Computed values

With PBEsol, we obtain for Pt2IrAg in C2/m a mean density of states in a window of roughly ±0.2 eV centred on EF of 1.356 states/eV per atom and a mean Fermi velocity ⟨vF⟩ of 2.743 10⁵ m/s.